Crystal  Symmetry  System  Functional  Remark  Result
monoclinic zirconia  #14  La_Zr–F_O complex, ground-state configuration in each charge state  DFT (r2SCAN)  not checked against measurements  lowest eigenvalue of the elastic dipole tensor in charge state 0 (positive for lattice expansion) 12.1 eV; median of the three elastic dipole tensor eigenvalues for the defect with charge 0 (positive when the crystal tends to expand) 19.5 eV; highest principal component of the elastic dipole tensor, P_max (charge state 0, positive for expansion of the host) 21.4 eV
beta-gallium oxide  #12  In_Ga–Be_Ga complex, charge +1, spin 1, on the Ga site with 4 O at a mean 1.84 Å and the Ga site with 6 O at a mean 2.00 Å, about C1 symmetry, nucleus: Ga with 4 O at 1.82 to 1.93 Å, 3.2 Å from the atom with the most spin  PBEsol on HSE06 geometries  the isotropic part lacks core polarization  gallium-69 contact hyperfine constant -28.3 MHz; ⁶⁹Ga anisotropic hyperfine parameter b (A∥ = a + 2b) 0.62 MHz
reaction TiCpCl* → Ti(Cp)* + Cl* on Si/Ti-terminated Ti5Si3(0001)  -  -  harmonic transition-state theory on rev-vdW-DF2  this method missed its lab check on barriers; the program warned about an electronic state  log10 of the rate constant of the forward reaction in s⁻¹ at 200 °C 7.8; log10 of the rate constant of the forward reaction in s⁻¹ at 300 °C 8.8; log10 of the rate constant of the forward reaction in s⁻¹ at 400 °C 9.5; log10 of the reverse rate constant in s⁻¹ at 300 °C, per site at unit coverages 3.3
conversion of one WCl₆(g) with 6 Zn(C₂H₅)₂(g) to W(s), releasing 6 Zn(C₂H₅)Cl(g), 6 C₂H₄(g) and 3 H₂(g)  -  -  optB88-vdW//rev-vdW-DF2  this method missed its lab check, putting depositions too far uphill  ΔEel for the reaction 0.50 eV; reaction Gibbs energy at 200 °C with all gaseous species at partial pressures of 1 bar -5.76 eV; reaction Gibbs energy at 300 °C with all gaseous species at partial pressures of 1 bar -6.88 eV; reaction Gibbs energy at 400 °C with all gaseous species at partial pressures of 1 bar -7.99 eV
a-InGaZnO (In:Ga:Zn = 4:1:1)  -  O atom (neighbours In at 2.14 Å (which has 5 O), In at 2.20 Å (6 O), In at 2.26 Å (6 O), In at 2.27 Å (5 O); 3.6 Å from the defect) at an O vacancy (charge +2; the missing O was bonded to 3 In; nearest metals In at 2.3 Å, In at 2.4 Å, In at 2.8 Å, In at 3.6 Å and In at 3.6 Å)  LAK with a full core hole on r2SCAN geometries  such values missed their lab check; a learned potential made the glass; includes a lasting rearrangement of the glass  oxygen K-edge absorption threshold shift ΔE relative to the same atom in the absence of the defect -0.53 eV; O K-edge XAS centroid shift vs. the same atom in the defect-free structure -0.19 eV
CuInP₂Se₆ monolayer with the CuInP₂S₆ prototype structure  -  biaxially strained by +2%, optimized starting from a polar structure, up-polarized  DFT (r2SCAN)  not checked against measurements  lattice constant a 6.576 Å; height difference h between the uppermost and lowermost atomic planes 3.49 Å; OOP 2D polarization (positive when pointing up) 3.4 pC/m; ΔV (vacuum above minus vacuum below) 0.384 V; mean in-plane 2D stress σ, tension positive 1.45 N/m
InSb (110) surface, otherwise clean  -  reaction AsH2C(CH3)3(g) + CH3* → AsHC(CH3)3* + CH4(g) (exchange with a surface group; the molecule's H atom bonds to the surface group's C atom, and the rest of the molecule stays on the surface) at a surface In atom, H on an adjacent Sb, 1.80 nm² surface cell  r2SCAN+rVV10  -  d(H–C) at the TS (bond formed) 1.47 Å; R(As-H) in the transition-state geometry, bond broken 1.83 Å; R(In-C) in the transition-state geometry, bond broken 2.39 Å; lower limit of the transition-state imaginary frequency 1226 cm-1
one Ga atom in Ru(10-11) (substitutional site, top surface layer)  -  -  rev-vdW-DF2  this method missed its lab check on pure metals  substitutional impurity formation energy (μ_Ga set by gaseous GaH₃ minus 3/2 H₂, μ_Ru by bulk solid Ru) -3.12 eV; ΔE_seg (this site minus the equivalent site at 4.4 Å depth) -1.62 eV